Calculated properties

compound; case; functional; remark; result
neutral Ga atom interacting with a neutral Te atom in vacuum; lowest electronic state found, relative to the separate atoms; scalar-relativistic MP2; not checked against measurements; "interaction energy at a separation of 0.8 Å 469.3 eV; interaction energy at a separation of 0.9 Å 284.6 eV; interaction energy at a separation of 1 Å 174.2 eV; interaction energy at a separation of 1.1 Å 108.7 eV; interaction energy at a separation of 1.2 Å 68.99 eV; interaction energy at a separation of 1.3 Å 44.17 eV"
neutral Ne atom interacting with a neutral Se atom in vacuum; lowest electronic state found, relative to the separate atoms; scalar-relativistic Hartree-Fock; not checked against measurements; "interaction energy at a separation of 0.45 Å 941.6 eV; interaction energy at a separation of 0.5 Å 698.2 eV; interaction energy at a separation of 0.6 Å 411.8 eV; interaction energy at a separation of 0.7 Å 247.0 eV; interaction energy at a separation of 0.8 Å 145.8 eV; interaction energy at a separation of 0.9 Å 86.75 eV"
neutral Cr atom interacting with a neutral Ru atom in vacuum; lowest electronic state found, relative to the separate atoms; scalar-relativistic Hartree-Fock; not checked against measurements; "interaction energy at a separation of 1.2 Å 40.25 eV; interaction energy at a separation of 1.3 Å 25.14 eV; interaction energy at a separation of 1.4 Å 16.43 eV; interaction energy at a separation of 1.5 Å 11.50 eV; interaction energy at a separation of 1.6 Å 8.499 eV; interaction energy at a separation of 1.8 Å 4.648 eV"
neutral Cr atom interacting with a neutral Xe atom in vacuum; lowest electronic state found, relative to the separate atoms; scalar-relativistic MP2; not checked against measurements; "interaction energy at a separation of 2 Å 4.071 eV; interaction energy at a separation of 2.2 Å 1.854 eV; interaction energy at a separation of 2.4 Å 0.849 eV; interaction energy at a separation of 2.6 Å 0.401 eV; interaction energy at a separation of 2.8 Å 0.198 eV; interaction energy at a separation of 3 Å 0.098 eV"
neutral Mg atom interacting with a neutral Ta atom in vacuum; lowest electronic state found, relative to the separate atoms; scalar-relativistic ωB97M-V; "not checked against measurements; lacks spin-orbit coupling, which matters here"; interaction energy at a separation of 2.6 Å 0.102 eV
an isolated pair of neutral Sc and Fe atoms; lowest electronic state found, relative to the separate atoms; scalar-relativistic Hartree-Fock; not checked against measurements; "interaction energy at a separation of 1.1 Å 39.98 eV; interaction energy at a separation of 1.2 Å 26.78 eV; interaction energy at a separation of 1.3 Å 18.62 eV; interaction energy at a separation of 1.4 Å 13.39 eV; interaction energy at a separation of 1.5 Å 10.21 eV; interaction energy at a separation of 1.6 Å 7.996 eV"
neutral Zr atom interacting with a neutral Au atom in vacuum; lowest electronic state found, relative to the separate atoms; scalar-relativistic PBE0; not checked against measurements; "interaction energy at a separation of 0.8 Å 682.2 eV; interaction energy at a separation of 0.9 Å 411.0 eV; interaction energy at a separation of 1 Å 252.1 eV; interaction energy at a separation of 1.1 Å 157.3 eV; interaction energy at a separation of 1.2 Å 99.28 eV; interaction energy at a separation of 1.3 Å 63.08 eV"
an isolated pair of neutral Be and Sr atoms; lowest electronic state found, relative to the separate atoms; scalar-relativistic LDA; not checked against measurements; "interaction energy at a separation of 2.4 Å 0.633 eV; interaction energy at a separation of 2.6 Å 0.296 eV; interaction energy at a separation of 2.8 Å -0.098 eV; interaction energy at a separation of 3 Å -0.299 eV"